{"compound": "wurtzite GaN", "space_group": "P63mc", "system": "Al on Ga's site, charge 0", "method": "r2SCAN meta-GGA", "remark": "such values missed their lab check", "initial-state N 1s core-level binding-energy shift relative to the perfect crystal, averaged over 4 atoms 1.9 Å from the defect center [eV]": -0.20, "defect-induced change in the 1s binding energy of one nitrogen atom 3.2 Å from the center of the defect (initial-state model, relative to the perfect crystal) [eV]": -0.03}
{"compound": "the gas-phase dissociative ionization e⁻ + Zn(CH2SiMe3)Cl → ZnCl + CH2SiMe3⁺ (rearranged) + 2 e⁻", "method": "B2GP-PLYP-D3(BJ)//ωB97X-D3(BJ)", "remark": "not checked against measurements", "0 K thermochemical threshold energy [eV]": 9.68}
{"compound": "NH₂N on the (110) surface of tungsten", "method": "rev-vdW-DF2", "shortest N–W bond length between adsorbate and surface [Å]": 2.05, "internal N-N bond length of the adsorbate [Å]": 1.43, "r(N–H) within the adsorbate [Å]": 1.03}
{"compound": "Σ43 (335)[1-10] symmetric tilt grain boundary in CsCl-type NiAl", "method": "DFT (PBEsol)", "remark": "not checked against measurements; a lower structure may exist; may depend on the cell's size", "specific grain boundary energy [J/m²]": 0.905}
{"compound": "InGaZnO₄ (amorphous)", "system": "O atom (neighbours Zn at 1.98 Å (which has 4 O), In at 2.09 Å (5 O), In at 2.16 Å (5 O), In at 2.16 Å (5 O)), no defects, quench #1, broadening = 1 eV, energy calibrated to expt. ZnO peak", "method": "r2SCAN with half a core hole", "remark": "such values missed their lab check; a learned potential made the glass", "position of the 5th of 5 absorption peaks at the O K edge [eV]": 547.1}
{"compound": "B–N bond cleavage in B(OH)₂-NHSiH₃ (a cluster model of SiBN) by H₃PO₄ in aqueous solution", "system": "3 additional explicit water molecules, 1 M etchant, associative mechanism", "method": "ωB97M-V/C-PCM//B3LYP-D4", "remark": "this method missed its lab check", "ΔG_RC relative to isolated reactants (T = 25 °C) [kJ/mol]": 18.1, "ΔG‡(TS1) vs. separated reactants (B–O formation, 25 °C) [kJ/mol]": 53.8, "Gibbs free energy change for forming the intermediate adduct from the separated reactants at 25 °C [kJ/mol]": 6.9, "G(TS2) − G(separated reactants) for the B–N bond-breaking step at 25 °C [kJ/mol]": 24.5, "Gibbs free energy change from the separated reactants to the product complex at 25 °C [kJ/mol]": -2.9}
{"compound": "amorphous hydrogenated silicon carbonitride (a-SiCN:H) containing 21 at.% hydrogen (Si₄₆N₃₂C₂₆H₂₈ model)", "system": "reaction Si-N + HF → Si-F + H-N of one molecule with one Si-N bond, for one 1.79 Å bond chosen to give a low-energy product, with 1 H plus 3 N around the Si under attack and 3 Si around the leaving N, at 89° and 120° to the bond", "method": "PBE0-D3(BJ) on r2SCAN+rVV10 geometries", "remark": "the glass is a bond-switching model; this glass's gap and easiest reactions may be those of defects", "computed Γ-point band gap of the cell before the molecule is introduced [eV]": 3.19, "computed HOMO–LUMO gap of the reactant-complex cell at Γ [eV]": 3.21, "computed Γ-point band gap of the product supercell [eV]": 3.31}
{"compound": "α-Al2O3", "space_group": "R-3c", "system": "S on O's site, net spin 0 μB at charge +4 and 1 μB at charge +3", "method": "DD-r2SCAN", "remark": "it has rearranged away from the named sites; one charge is never the lowest (negative U); an unsure charge correction; such values missed their lab check", "luminescence band width at 0 K for capture of a hole by the defect with charge +3 [eV]": 0.87}
{"compound": "F occupying the oxygen site in amorphous 1:1:2 In-Ga-Zn oxide", "system": "on the O site with neighbors Zn (1.93 Å), Zn (2.01 Å), In (2.08 Å) and Zn (2.11 Å) in the pristine host", "method": "r2SCAN meta-GGA", "remark": "a learned potential made the glass; not checked against measurements; one site in one model", "incorporation energy of ½F₂ into the O vacancy (initial charge 0, final charge +1, Fermi energy at the CBM, negative if exothermic) [eV]": -4.07, "incorporation energy of ½F₂ into the O vacancy (initial charge +2, final charge +1, Fermi energy at the CBM, negative if exothermic) [eV]": -4.27}
{"compound": "gaseous AlCpCl2", "method": "ωB97X-D3(BJ)", "dipole moment [D]": 4.17}
{"compound": "non-crystalline In–Ga–Zn oxide with [In]:[Ga]:[Zn] = 2:1:1", "system": "O atom (bonded to 2 In and 2 Zn; 3.90 Å from the defect) at an O vacancy holding two H (charge +2; as one H on metal and a hydroxyl; the missing O was bonded to 2 In and 2 Zn; nearest metals Zn at 1.9 Å, In at 2.2 Å, In at 2.2 Å, Zn at 2.6 Å and Zn at 3.5 Å)", "method": "LAK on r2SCAN geometries", "remark": "such values missed their lab check; a learned potential made the glass", "¹⁷O quadrupole coupling constant (C_Q) [MHz]": 1.53}
{"compound": "an In dangling bond (backed by two As and one O) near the interface of HfO2 on In-terminated InAs(001)", "system": "0.3 Å into the InAs from interface 1, the upper cation-terminated (001) face of InAs against HfO2, total charge 0, reaction: In-H → bare In + H in a nearby bond", "method": "r2SCAN meta-GGA", "remark": "one path at one site in one model; the bonds that change differ from those named; not checked against measurements", "ΔE‡ (forward) [eV]": 1.38, "backward barrier [eV]": 0.27, "reaction energy [eV]": 1.12}
{"compound": "amorphous In-Ga mixed oxide with a molar In-to-Ga ratio of 2:1", "system": "H on metal at an O vacancy holding one H (charge +1)", "method": "LAK on r2SCAN geometries", "remark": "such values missed their lab check, which had only other elements; a learned potential made the glass; some sites include a lasting rearrangement of the glass", "magnitude of the ²H NQCC C_Q, 5-site average [MHz]": 0.058, "²H quadrupole coupling e²qQ/h (C_Q), smallest magnitude among 5 sites [MHz]": 0.038, "²H nuclear quadrupole coupling constant C_Q (absolute value, maximum over 5 sites) [MHz]": 0.075, "spread (1 s.d.) in the absolute value of the nuclear quadrupole coupling constant C_Q of ²H among 5 sites [MHz]": 0.015}
{"compound": "the gas-phase reaction Ge(OMe)4 + NH3 → Ge(NH2)(OMe)3 + MeOH", "method": "PBE0-D3(BJ)", "absolute wavenumber of the transition state's imaginary normal mode [1/cm]": 1079, "d_TS(N-H), breaking bond [Å]": 1.237, "d_TS(Ge-O), breaking bond [Å]": 2.066, "length of the incipient O-H bond at the first-order saddle point [Å]": 1.245, "length of the incipient Ge-N bond at the first-order saddle point [Å]": 1.949}
{"compound": "wurtzite ZnS with 25% Cd on the cation sublattice", "system": "cell and ions relaxed to zero stress, single Zn₃₆Cd₁₂S₄₈ SQS cell", "method": "DFT-LDA", "remark": "not checked against measurements", "squared thickness-mode coupling factor k_t² [%]": 0.6}
{"compound": "first intermediate in the aqueous cleavage of the Si-N bond of Si(NHSiH3)2F-NHSiH3 (a cluster model of silicon nitride) by water", "system": "3 further explicit waters, in pure water, associative path; at this point: adduct", "method": "B3LYP-D4/C-PCM", "interatomic distance r(Si-N) for the bond to the departing group [Å]": 1.732, "d(Si–O) of the new bond [Å]": 1.932, "entering group–reaction centre–leaving group bond angle [degrees]": 88}